Computed values

When a cluster of 6 In atoms on α-cristobalite SiO2(101) terminated by 2.4 OSi(CH3)3 and 2.4 OH groups per square nanometer (lowest-lying isomer found, unreacted with the support) is calculated with r2SCAN+rVV10 (remark: this method missed its lab check; may include a change of the surface itself), the E_b/n relative to isolated gas-phase atoms (positive = bound) is 1.70 eV and the binding energy relative to separate adsorbed clusters of 3 and 3 atoms (positive if bound) is 2.62 eV.